r²SCAN gives La3MgNi3 [Cmcm] an ε1 at 633 nm of -0.26 and an imaginary relative permittivity (2nk) at 633 nm of 22.

r²SCAN gives Rh6CuAl5 [Cmmm] an ε1 at 633 nm of 0.85 and an imaginary relative permittivity (2nk) at 633 nm of 19.

r²SCAN gives Ba3Ni4Ga4 [I-43m] an ε1 at 633 nm of -1.0 and an imaginary relative permittivity (2nk) at 633 nm of 19.

r²SCAN predicts that TaFeCoNi [Pmmm] has an ε1 at 633 nm of 16 and an imaginary relative permittivity (2nk) at 633 nm of 38.